DFT results

According to r²SCAN+rVV10, a slab model of the antipolar orthorhombic Pbca HfO$_{2}$ (210) surface (free-standing, 5 cation layers) (Miller indices referred to a 10.0 × 5.2 × 5.0 Å cell, clean surface) (remark: not checked against measurements; the k-mesh can miss a band edge) has an electron affinity (from the bulk band edge, face with the higher vacuum level) of 1.57 eV and an electron affinity (from the bulk band edge, face with the lower vacuum level) of 1.48 eV.